First-principles data

[DD-RSH-CAM] cubic cadmium sulfide (space group F-43m), substitutional Au impurity at the Cd site (Au_Cd): closest gold–sulfur distance, charge state +2 = 2.32 Å, magnitude of the Au displacement from its lattice site for defect charge +2 = 1.17 Å, closest gold–sulfur distance, charge state 0 = 2.36 Å, magnitude of the Au displacement from its lattice site for defect charge 0 = 0.61 Å, closest gold–sulfur distance, charge state -1 = 2.33 Å, magnitude of the Au displacement from its lattice site for defect charge -1 = 0.98 Å